Computed values

Q: What does r2SCAN+rVV10 give for the reaction O-[C3H9Si]* + MoO2Cl2 → O-MoOCl2(O[C3H9Si])* at a full inhibitor layer of (dimethylamino)trimethylsilane (bound by SiMe3(NMe2) + H* → SiC3H9* + C2H7N; 3.1 per nm²), less one molecule per cell, on hydroxylated m-HfO2(-111) (2.3 terminal OH/nm², 2.3 bridging OH/nm²) (simulation cell cross-section 1.31 nm²) (remark: not checked against measurements; a higher saddle may lie on the way; the reference layer relaxed to a lower form)?
A: The ETS relative to the separated reactants is -1.28 eV and the ETS − EIS, with the adsorbed state as initial state (IS) is 0.82 eV.

Q: What does r2SCAN+rVV10 give for the reaction [C4H9S]* + AlEt3 → Et* + [C4H9S]AlEt2 (AlEt3 = triethylaluminium) at a full inhibitor layer of butanethiol (bound by BuSH → C4H9S* + ½ H2; 6.1 per nm²), less one molecule per cell, on clean W(110) surface (simulation cell cross-section 1.48 nm²) (remark: not checked against measurements; from a constrained structure, not a true saddle; the reference layer relaxed to a lower form)?
A: The ETS relative to the separated reactants is 0.51 eV and the ETS − EIS, with the adsorbed state as initial state (IS) is 1.11 eV.

Task: estimate the ωB97M-V//r2SCAN+rVV10 result for the reaction O-H* + HfCl4 → O-HfCl3* + HCl at a full inhibitor layer of (dimethylamino)dimethyl(octyl)silane (bound by SiMe2(nOct)(NMe2) + H* → SiC10H23* + C2H7N; 2.8 per nm²) on a-SiO2 slab with 4.1 surface OH per nm² (simulation cell cross-section 1.45 nm²) (remark: not checked against measurements; one patch of a glass that a learned potential made; the slab has a lower form).
Answer: ETS relative to the separated reactants 1.17 eV, ETS − EIS, with the adsorbed state as initial state (IS) 1.91 eV, change in transition-state energy due to the inhibitor (inhibited − uninhibited, most favorable site on each) 1.89 eV, reaction energy from the separated reactants to the adsorbed products 1.01 eV and ΔEr for non-interacting reactants going to non-interacting products 0.62 eV

Task: estimate the r2SCAN+rVV10 result for the reaction O-H* + MoO2Cl2 → O-MoO2Cl* + HCl at a full inhibitor layer of (dimethylamino)trimethylsilane (bound by SiMe3(NMe2) + H* → SiC3H9* + C2H7N; 3.3 per nm²), less one molecule per cell, on Si0.5Ge0.5(100):OH,H with OH on Si and H on Ge in each dimer, alternating sides along the row (simulation cell cross-section 1.22 nm²) (remark: not checked against measurements; one random arrangement of the alloy).
Answer: ETS relative to the separated reactants -0.12 eV, ETS − EIS, with the adsorbed state as initial state (IS) 0.72 eV, change in transition-state energy due to the inhibitor (inhibited − uninhibited, most favorable site on each) 0.13 eV, reaction energy from the separated reactants to the adsorbed products -0.32 eV and ΔEr for non-interacting reactants going to non-interacting products -0.15 eV

Task: estimate the rev-vdW-DF2//r2SCAN+rVV10 result for the reaction Ru(tmm)(CO)3 → Ru(tmm)(CO)2* + CO* (Ru(tmm)(CO)3 = tricarbonyl(trimethylenemethane)ruthenium) at a full inhibitor layer of diethyl disulfide (bound by Et2S2 → 2 C2H5S*; 2.5 per nm²) on clean Ru(0001) surface (simulation cell cross-section 1.57 nm²) (remark: not checked against measurements; from a constrained structure, not a true saddle; the inhibitors move aside, over an unknown barrier; the top may be a constrained point on the way into the layer).
Answer: ETS relative to the separated reactants 0.75 eV and change in transition-state energy due to the inhibitor (inhibited − uninhibited, most favorable site on each) 4.09 eV

Q: What does rev-vdW-DF2//r2SCAN+rVV10 give for the reaction Ru(tmm)(CO)3 → C7H5O3Ru* + H* (by C-H scission; Ru(tmm)(CO)3 = tricarbonyl(trimethylenemethane)ruthenium) at a full inhibitor layer of butanethiol (bound by BuSH + OH* → C4H9S* + H2O; 5.7 per nm²) on wurtzite CoO(0001) with 5.7 bridging OH per nm² (a model of native cobalt oxide) (simulation cell cross-section 1.40 nm²) (remark: not checked against measurements; a structure isn't fully relaxed; from a constrained structure, not a true saddle; this method nearly closes the oxide's gap)?
A: The ETS relative to the separated reactants is 6.24 eV, the ETS − EIS, with the adsorbed state as initial state (IS) is 6.56 eV and the change in transition-state energy due to the inhibitor (inhibited − uninhibited, most favorable site on each) is 5.91 eV.

Task: estimate the rev-vdW-DF2//r2SCAN+rVV10 result for the reaction Co(C5H5)(CO)* + H2 → CoH(CO)* + CpH on amorphous Si3N4 with 4.3 NH2 and 4.3 NH per nm², carrying the product of CoCp(CO)2 → Co(C5H5)(CO)* + CO (simulation cell cross-section 1.16 nm²) (remark: not checked against measurements; a spin crossing wasn't calculated; its edge-sharing tetrahedra may be unusually reactive; one patch of a glass that a learned potential made; the precursor's own reaction is doubtful; the reference surface relaxed to a lower form; the slab has a lower form).
Answer: ETS relative to the separated reactants 1.66 eV

Q: What does optB88-vdW//r2SCAN+rVV10 give for the reaction Ru(tmm)(CO)3 → Ru(tmm)(CO)2* + CO* (Ru(tmm)(CO)3 = tricarbonyl(trimethylenemethane)ruthenium) on clean Cu(110) surface (simulation cell cross-section 1.08 nm²) (remark: r2SCAN+rVV10 missed its lab check on barriers; a higher saddle may lie on the way)?
A: The ETS relative to the separated reactants is -1.23 eV.